Simulation summary

The etch step (*Si)(*SiH)2SiH + H2O(g) → (*Si)(*SiH)2Si(OH) + H2(g) (H2O replacing H) on H-terminated Si(110) (one H per surface Si atom) (1.25 nm² supercell) was studied in RPBE//r²SCAN+rVV10 (remark: not checked against measurements), where its adsorption energy before reaction (negative if bound) equals 0.05 eV, its reaction energy (from the separated reactants to the separated products) equals -0.37 eV, its reaction energy (from the separated reactants to the adsorbed products, before desorption) equals -0.35 eV and its desorption energy of the gaseous product equals -0.02 eV.
The reaction O-SiMe3* + SiCl4 → O-SiCl3* + SiMe3Cl (inhibitor's displacement; following O-H* + SiMe3(NMe2) → O-SiMe3* + HNMe2; the grafted Si is bonded to one O of the surface) on alpha-cristobalite SiO$_2$ (101) surface, single silanol coverage 4.9 /nm² (surface cell area 1.63 nm²) was studied in RPBE//r²SCAN+rVV10 (remark: not checked against measurements), where its adsorption energy before reaction (negative if bound) equals 0.31 eV, its reaction energy (from the separated reactants to the separated products) equals -0.21 eV, its reaction energy (from the separated reactants to the adsorbed products, before desorption) equals 0.10 eV and its desorption energy of the gaseous product equals -0.31 eV.
Within r²SCAN+rVV10, the reaction NH3(g) → NH2* + H* (dissociative adsorption) at the two atoms of one dimer (bare Ge and bare Ge) on adsorbate-free Si(001)-(2×1) (surface cell area 2.36 nm²) (remark: not checked against measurements; the adsorbed state is at another site) is found to have an adsorption energy before reaction (negative if bound) of -1.62 eV.
The etch step (*N)2(*NH)Si(OH) + HCl(g) → (*N)2(*NH)SiCl + H2O(g) (HCl replacing OH) on β-Si3N4(0001) with 6.0 OH and 6.0 NH per nm² (1.50 nm² cell) was studied in HSE06-D3(BJ)//r²SCAN+rVV10 (remark: not checked against measurements; the surface is metastable, as it has a lower form), where its adsorption energy before reaction (negative if bound) equals -0.36 eV, its reaction energy (from the separated reactants to the separated products) equals 0.22 eV, its reaction energy (from the separated reactants to the adsorbed products, before desorption) equals -0.20 eV and its desorption energy of the gaseous product equals 0.42 eV.